First-principles data

| compound | system | functional | ²⁷Al nuclear quadrupole coupling constant (NQCC) [MHz] | asymmetry parameter of the electric-field-gradient (EFG) tensor | site spin magnetisation (Voronoi-cell integration) [electrons] | s-orbital spin population in the atom's PAW sphere [electrons] | atomic p spin population ρp (PAW sphere) [electrons] | integrated d spin density inside the atomic PAW sphere [electrons] |
|---|---|---|---|---|---|---|---|---|
| AlN (aluminum nitride) | N_i–Zr_Al pair, charge +1, spin 1/2, about C1 symmetry, nucleus: Al with 4 N at 1.86 to 1.91 Å, 2.42 Å from the atom with the most spin | HSE | 11.8 | 0.38 | 0.021 | 0.004 | 0.008 | 0.009 |